crystal & space group & case & functional & remark & result \\
\hline
surface reaction Al(N(CH$_{3}$)$_{2}$)F(ads) → Al(N(CH$_{3}$)$_{2}$)(ads) + F(ads) on RhAl(110) with Al/Rh termination & - & - & r2SCAN+rVV10//rev-vdW-DF2 & this method puts whole depositions too far uphill & reaction energy (each species adsorbed separately) 1.05 eV \\
bare monoclinic HfO2(-111) & - & C atom (in C2H6N; bonded to 3 H and N; C-N 1.46 Å) of reacted SiMe2(NMe2)2 (split into C4H12NSi (on Hf and O) and C2H6N (on Hf)), coverage 0.76 per nm² & r2SCAN ΔSCF on r2SCAN+rVV10 geometries & its lab check passed, but had no case like this; other products may be lower & core-level C 1s binding energy (from the vacuum level of the adsorbate-free surface, calibrated to one measured line) 290.22 eV \\
the gas-phase dissociation PdOCl → PdCl + O & - & - & ωB97M-V//ωB97X-D3(BJ) & not checked against measurements; unsure, as CCSD(T) disagrees & bond dissociation energy at 0 K 2.20 eV \\
cubic platinum (Pt) & Fm$\bar{3}$m & hydrogen at an interstitial site, another low site, H next to 3 Pt, 1.71 Å from the nearest ideal Pt site & r2SCAN+rVV10 on rescaled r2SCAN geometries & not checked against measurements; run without spin, though r2SCAN would give the crystal moments & relative energy (above r2SCAN's most stable site, which has H next to 4 Pt; without zero-point energy) 0.08 eV \\
thermally activated (plasma-free) ALD of CoSi on CoSi(100) exposing both Co and Si, exposures in the order CoCl$_{2}$, SiHCl$_{3}$, H$_{2}$ & - & doses: 10 Pa for 2 s then 100 Pa for 10 s then 100 Pa for 10 s, with 5 s purges & a mean-field microkinetic model on optB88-vdW//rev-vdW-DF2 (worse than guessing on published processes) & this model missed its lab check; growth from the precursor alone may be false; some by-products' volatility is assumed; self-limited growth; the amount may depend on the film's assumed reach & net Co growth per cycle (300 °C) 22 atoms/nm²; net Si growth per cycle (300 °C) 22 atoms/nm²; net Co growth per cycle (400 °C) 20 atoms/nm²; net Si growth per cycle (400 °C) 20 atoms/nm² \\
the gas-phase dissociation GaO2 → GaO + O & - & - & PBE0-D3(BJ)//ωB97X-D3(BJ) & not checked against measurements & bond dissociation energy at 0 K 3.02 eV \\
cubic tungsten (W) & Im$\bar{3}$m & Al randomly substituted for W, 12.0 per 100 lattice sites, atoms at rest, averaged over directions & PBEsol + Kubo-Greenwood & not checked against measurements; spin-orbit coupling, which is left out, would probably raise it & residual resistivity 108 μΩ cm; residual resistivity per defect concentration 9.0 μΩ cm per % of sites \\
gas-phase bond fission of CH$_{3}$CF$_{2}$CH$_{3}$ yielding CH$_{3}$CF$_{2}$CH$_{2}$ + H & - & parent molecule: 2,2-difluoropropane & PBE0-D3(BJ)//ωB97X-D3(BJ) & not checked against measurements & bond dissociation energy at 0 K 4.29 eV \\
isolated Mo adatom at the A step of stepped Cu(111) (square microfacet) & - & - & transition-state theory on RPBE with r2SCAN+rVV10's prefactor & the same calculation in r2SCAN+rVV10 missed its lab check on barriers; the adatom is metastable, as it's lower once it enters or rearranges the surface & rate per path of hopping along the step's foot (25 °C) 8.9e+07 s⁻¹; rate per path of hopping along the step's foot (100 °C) 7e+08 s⁻¹; rate per path of hopping along the step's foot (250 °C) 7.2e+09 s⁻¹; rate per path of hopping along the step's foot (400 °C) 2.7e+10 s⁻¹ \\
Ca3Ag8 & Im-3m & r2SCAN structure & LAK & - & mean Fermi velocity 5.97 ×10⁵ m/s \\
α-cristobalite SiO$_{2}$(101) with OSiMe3 and OH coverages of 2.4 and 2.4 nm⁻² & - & reacted CO2 (turned into C2H3O2 (with CH3 from the slab, on Si)), coverage 0.61 per nm² & r2SCAN on r2SCAN+rVV10 geometries & one of several forms of this termination; other products may be lower & shift of the vacuum level by the adsorbate (relative to the adsorbate-free surface) 0.11 eV \\
polar Pca2₁ phase of Hf$_{0.5}$Zr$_{0.5}$O$_{2}$ with 6.25 cat.% Ti & - & (001) film at +1% biaxial strain, one quasi-random Hf15Zr15Ti2O64 cell, uniform polarization reversal through the tetragonal structure & DFT-LDA & not checked against measurements; the tetragonal structure is distorted & energy of the reversed state relative to the start, with the dopants left in place 2.1 meV per formula unit; spontaneous polarization (half the charge switched along c) 53.6 μC/cm² \\
zinc-blende GaAs & F-43m & N on As's site next to a vacancy of As, charge 0, spin 1/2, about C1 symmetry, nucleus: Ga with 4 As at 2.45 to 2.46 Å, 4.08 Å from the atom with the most spin & DD-PBE0 on HSE06 geometries & this charge is never the stable one; the isotropic part lacks core polarization & isotropic ⁶⁹Ga hyperfine coupling a 77.4 MHz; axial ⁶⁹Ga hyperfine coupling b (A∥ = a + 2b) 4.80 MHz \\
NHN adsorbed on Ir(211) & - & - & rev-vdW-DF2 & - & shortest bond from adsorbate N to surface Ir 1.92 Å; N-N bond length within the adsorbate 1.27 Å; N-H bond length within the adsorbate 1.03 Å \\
isolated neutral Sn–Lu atom pair & - & lowest electronic state found, relative to the separate atoms & scalar-relativistic r2SCAN & not checked against measurements & interaction energy (1.5 Å apart) 33.65 eV; interaction energy (1.6 Å apart) 22.22 eV; interaction energy (1.8 Å apart) 9.310 eV; interaction energy (2 Å apart) 3.307 eV; interaction energy (2.2 Å apart) 0.231 eV; interaction energy (2.4 Å apart) -1.329 eV \\
the gas-phase dissociation SiFCl3 → SiFCl2 + Cl & - & - & r2SCAN-D4//ωB97X-D3(BJ) & not checked against measurements & bond dissociation energy at 0 K 4.68 eV \\
AlAs & F-43m & intrinsic stacking fault on (111), with 10×10²⁰ free holes per cm³ & r2SCAN meta-GGA & - & expansion normal to the fault 0.03 Å \\
interstitial O in amorphous In-Ga-O with an In/Ga atomic ratio of 2/1 & - & at a site where it rests at charge 0 as a peroxide ion, with O bonded to Ga at 2.02 Å, Ga at 2.02 Å, In at 2.30 Å, and O bonded to In at 2.20 Å, In at 2.21 Å & HISS & a learned potential made the glass; not checked against measurements, and a related check on crystals missed; a single hole may be bound too weakly; one site in one model & effective correlation energy U -1.11 eV \\
scandium-doped GaN, hexagonal BN-like polymorph with planarity enforced, 25% cation-site doping & - & clamped to the wurtzite phase's (0001) plane at 0% biaxial strain, one quasi-random Ga36Sc12N48 cell & r2SCAN+rVV10 & - & volume per cation site 22.59 Å³; c/a ratio 1.496; mean in-plane stress (positive if tensile) -20.1 GPa \\
wurtzite-type GaN with zinc substituted on 8.33% and hafnium on 8.33% of the cation sites & - & (0001) film at -2% biaxial strain, one quasi-random Ga40Zn4Hf4N48 cell, single domain & DFT-LDA & not checked against measurements & elastic constant C11 359 GPa; elastic constant C12 168 GPa; elastic constant C13 123 GPa; elastic constant C33 385 GPa; elastic constant C44 78 GPa \\
gaseous MoOCl4⁺ & - & doublet, cation of: tetrachlorooxomolybdenum & ωB97X-D3(BJ) & - & Mo-O distance 1.616 Å; shortest Mo-Cl distance (center to ligand) 2.181 Å; longest Mo-Cl distance (center to ligand) 2.371 Å; smallest Cl-Mo-Cl angle 63 degrees; largest Cl-Mo-Cl angle 143 degrees; smallest Cl-Mo-O angle 104 degrees \\
cyclo[CH$_{2}$CH$_{2}$CH$_{2}$CHCH]* + * → cyclo[CH$_{2}$CH$_{2}$CHCHCH]* + H* over Mo(111) & - & - & optB88-vdW//rev-vdW-DF2 & not checked against measurements & reaction energy (each species adsorbed separately) -0.19 eV \\
orthorhombic In11 La5 Ni6 & Cmmm & r2SCAN structure, axes c < a < b & r2SCAN + SOC & - & ballistic conductance per area (across the (001) plane) 0.253 ×10¹⁵ S/m²; ballistic conductance per area (across the (100) plane) 0.109 ×10¹⁵ S/m²; ballistic conductance per area (across the (010) plane) 0.110 ×10¹⁵ S/m²; ballistic conductance per area (across the (110) plane) 0.112 ×10¹⁵ S/m²; ballistic conductance per area (across the (101) plane) 0.247 ×10¹⁵ S/m²; ballistic conductance per area (across the (011) plane) 0.247 ×10¹⁵ S/m² \\
2H-WS$_{2}$ (P63/mmc) with 6.25% of the S atoms replaced by N (2.3×10²¹ cm⁻³) & - & bulk layered crystal, periodic array of neutral dopants, at the undoped r2SCAN+rVV10 lattice, no spin-orbit coupling & TASK on r2SCAN+rVV10 geometries & not checked against measurements; its carriers are neither clearly free nor bound & energy of the conduction valley at 0.25 of the way from K to H relative to the band edge (undoped host) 0.023 eV; change on doping in the energy of the conduction valley at 0.25 of the way from K to H relative to the band edge -0.260 eV \\